Simulation summary

compound & symmetry & system & theory & result \\
\hline
WC & P-6m2 & WC-type structure, in biaxial tension in (0001), equal strains in the plane, free along its normal & r2SCAN & out-of-plane strain at 0.8% biaxial strain -0.3 %; out-of-plane strain at 2% biaxial strain -0.7 %; out-of-plane strain at 4% biaxial strain -1.3 %; out-of-plane strain at 6% biaxial strain -1.8 %; out-of-plane strain at 8% biaxial strain -2.3 %; out-of-plane strain at 10% biaxial strain -2.8 % \\
indium phosphide InP & F4̄3m & ordered alloy with Sn on 1 of 8 In sites, charge-neutral In₇SnP₈ cell with F4̄3m symmetry, sheared on the (111) plane in the [112̄] direction, remaining stresses relaxed to zero & r2SCAN & strain normal to the shear plane at 21% shear strain 0.3 %; strain normal to the shear plane at 24.5% shear strain 0.0 %; strain normal to the shear plane at 28% shear strain -0.4 %; strain normal to the shear plane at 31.5% shear strain -0.8 %; strain normal to the shear plane at 35% shear strain -1.3 %; strain normal to the shear plane at 38.5% shear strain -1.8 % \\